| crystal | space group | system | method | remark | result |
|---|---|---|---|---|---|
| β-Si3N4(0001) surface with 6.0 NH2/nm² and 6.0 NH/nm² | - | reaction Hf-N-H* + SiH2Cl2 → Hf-N-SiH2Cl* + HCl (next cycle's ligand exchange; following N-H* + HfCl4 → N-HfCl3* + HCl and then N-HfCl3* + NH3 → N-HfCl2(NH2)* + HCl and then N-HfCl2(NH2)* + NH3 → N-HfCl(NH2)2* + HCl and then N-HfCl(NH2)2* + NH3 → N-Hf(NH2)3* + HCl; the grafted Hf is bonded to one N and two NH2 of the surface), A = 1.50 nm² per surface cell | HSE06-D3(BJ)//r2SCAN+rVV10 | r2SCAN+rVV10 missed its lab check on barriers; a barrierless path may exist; other bonds change too; the saddle covers only part of the step | E_a (relative to the adsorbed state) 0.78 eV; transition state energy with respect to the isolated reactants -1.13 eV; ΔE‡_rev (adsorbed products) 0.17 eV; E_a,overall incl. desorption (largest energy increase from any state to a later one) 1.68 eV |
| bromellite (beryllium oxide) | - | H substitutional on O (H_O), charge state -1, off-site H (interstitial–vacancy-like), free-carrier scattering neglected, defect concentration 1×10²⁰ cm⁻³, directionally averaged | PBEsol (partly with r2SCAN force constants) + T-matrix and Boltzmann transport | the same calculation in r2SCAN missed its lab check on dopants that give free carriers; the defect's scattering is probably a little low | lattice thermal conductivity at room temperature with a boundary scattering length of 20 nm 41.1 W/mK; lattice thermal conductivity at room temperature with a boundary scattering length of 100 nm 82.5 W/mK; lattice thermal conductivity at room temperature with a boundary scattering length of 1000 nm 129 W/mK |
| Mg3Co2Ga7 | C2/c | r2SCAN structure, axes a < c < b | PBEsol | - | ρλ product (constant mean free path, from the direction-averaged conductivity) 20.3 ×10⁻¹⁶ Ω m² |
| polar orthorhombic (Pca21) ZrO2 with La on 6.25% of the cation sites, Si on 3.12% of the cation sites and compensating vacancies on 1.56% of the O sites | - | stress-free, one quasi-random Zr29La2SiO63 cell | r2SCAN+rVV10 | - | mean Born charge of lanthanum 4.33 e; mean Born charge of zirconium 5.35 e; mean Born charge of silicon 3.85 e; mean Born charge of oxygen -2.66 e |